DFT results

LDA predicts that a neutral Ge-on-vanadium antisite in Cr3Si-type V₃Ge (32-atom cell) (remark: doubtful: the average over energy may be far from the value at the Fermi level itself, and can even change the other way) has an electronic DOS in a window of about ±0.4 eV centered on the Fermi energy of 0.936 states/eV per atom.
r²SCAN predicts that Mo2WO9 in Cmmm has a volume per atom of 14.9 Å³/atom.
RPBE predicts that the (10-11) surface of In in R-3m (8.6 Å film) has an electron work function of 3.76 eV. Measurements on In (phase not stated) find a work function of 4.12 eV (polycrystal or average over low-index faces).
PET-OMat-S (machine-learned potential) gives the (110) face of W in Im3̄m, no. 229 (11.2 Å film) an E_surf of 3.16 J m⁻². When W (Im-3m) is measured, the mean surface energy is 3 J/m².
PBEsol gives hafnium titanium vanadium oxide (HfTi₂VO₈) in P2, no. 3 a ΔH_f of -3.06 eV/atom.
optB88-vdW gives Ge substituting for Al (next to 1 Co) in CoAg3Al6 in P3m1 (1 in 18) an electronic DOS in a window of about ±0.4 eV centered on the Fermi energy of 0.284 states/eV per atom.
BLYP gives the (010) face of tungsten titanium silicide (WTiSi₂) in P6̄m2, no. 187 (8.9 Å film) a calculated bandgap energy of 0.00 eV.
PBEsol predicts that Pb4SeS3 in Pm-3m has a volume per atom of 26.5 Å³/atom.
WC gives intermetallic TaV₂Co₆Ni₃ in R3̄m, no. 166 a net magnetic moment μ of 0.16 μ_B/atom.
LAK gives an Al atom occupying a Ge lattice site (site 2 of 2) in platinum germanide (Pt₂Ge) in P31m, no. 157 (1 in 9) (remark: doubtful: it includes the strain energy of another functional's geometry) an energy of substitution of -1.39 eV.
HSE06@PBE gives magnesium beryllium oxide (MgBe₃O₄) in Cm, no. 8 a calculated bandgap energy of 7.28 eV.
revPBE predicts that a Pd atom occupying an Ag lattice site (site 1 of 4) in silver bismuth oxide (Ag₂BiO₃) in Pc, no. 7 (1 in 8) (remark: doubtful: it includes the strain energy of another functional's geometry) has an energy of substitution of -1.17 eV.